First-principles data

PBEsol+DMFT run on tetragonal Fe5CoPt2 (I4/mmm) finished: largest long-lived d-shell local moment in the paramagnetic state = 2.043 μ_B, largest instantaneous d-shell moment m_inst = 2.518 μ_B
DFT-LDA run on TiSiGe (P2/c), (001) surface, 8.4 Å film finished: electronic density of states near the Fermi level (within about 0.2 eV) = 0.713 states/eV per atom